First-principles data

Ir2Ni in Cmcm
functional: DFT-HSE06
electronic density of states near the Fermi level (within about 0.4 eV): 0.747 states/eV per atom